{"compound": "monoclinic zirconium(IV) oxide", "system": "Ir_Zr center, charge -2, spin 1/2, about C1 symmetry, nucleus: Zr with 7 O at 2.05 to 2.34 Å, 3.63 Å from the atom with the most spin", "method": "DFT-HSE06", "remark": "hardly checked against measurements for such a metal; this charge is never the stable one; the isotropic part is numerically unsure by about 3 MHz; the isotropic part lacks core polarization", "smallest-magnitude principal value of the ⁹¹Zr hyperfine tensor [MHz]": -9.93, "intermediate-magnitude principal value of the ⁹¹Zr hyperfine tensor [MHz]": -10.1, "largest-magnitude principal value of the ⁹¹Zr hyperfine tensor [MHz]": -14.2}
{"compound": "ordered Hf0.5Zr0.5O2", "space_group": "Pc", "system": "La_Hf–Al_Zr center, polar orthorhombic phase, Hf and Zr in alternate (001) planes, charge -1, spin 1/2, about C1 symmetry, nucleus: Zr with 7 O at 2.02 to 2.36 Å, 3.66 Å from the atom with the most spin", "method": "DFT-HSE06", "remark": "this charge is never the stable one; the isotropic part is numerically unsure by about 3 MHz; the isotropic part lacks core polarization", "smallest-magnitude principal value of the ⁹¹Zr hyperfine tensor [MHz]": -1.07, "intermediate-magnitude principal value of the ⁹¹Zr hyperfine tensor [MHz]": 3.30, "largest-magnitude principal value of the ⁹¹Zr hyperfine tensor [MHz]": 3.65}